formula	system	theory	remark	result
free-standing (101) slab of polar orthorhombic (Pca21) HfO2 with 8 cation layers	polar axis: c, biaxial strain: -1.5%, adsorbates per 35 Å² cell: 1 OH⁻ (positive face) + 1 H⁺ (negative face)	one-shot HSE06 on r²SCAN+rVV10 orbitals and geometries	not checked against measurements; rough, as the bare film leaves this phase	H2O adsorption energy per pair of charges placed on the faces, relative to the clean slab (negative if exothermic) -2.580 eV
free-standing (001) slab of polar orthorhombic (Pca21) Hf0.5Zr0.5O2 with 2 cation layers	c-axis polarization, alternating hafnium and zirconium planes, H2O uptake of 2 per 26 Å² per side	r²SCAN+rVV10	this method missed its lab check; includes the effect of the field from its faces' net charge; it may have no barrier to the lower form; rough, as the bare film leaves this phase; only metastable	integral adsorption energy per H2O, starting from the uncovered film (negative for exothermic uptake) -1.405 eV
a free-standing (101) film of 8 cation layers cut from polar orthorhombic (Pca21) ZrO2	polar axis c, with 3 H2O taken up on each face per 37 Å² cell	one-shot HSE06 on r²SCAN+rVV10 orbitals and geometries	the same calculation in r2SCAN+rVV10 missed its lab check; includes the effect of the field from its faces' net charge; it may have no barrier to the lower form; only metastable	integral adsorption energy per H2O, starting from the uncovered film (negative for exothermic uptake) -1.274 eV
a free-standing (0001) film of 2 cation layers cut from wurtzite (P63mc) ZnO	2×2 cell, with 2 × (OH⁻ added on the positive face and H⁺ added on the negative face) per 36 Å² cell	r²SCAN on r²SCAN+rVV10 geometries	not checked against measurements; rough, as the bare film leaves this phase	H2O adsorption energy per pair of charges placed on the faces, relative to the clean slab (negative if exothermic) -0.744 eV